Simulation summary

Crystal  Symmetry  Method  Atomic volume [Å³ per atom]
YSc2InN  P4/mmm, no. 123  HSE12  19.1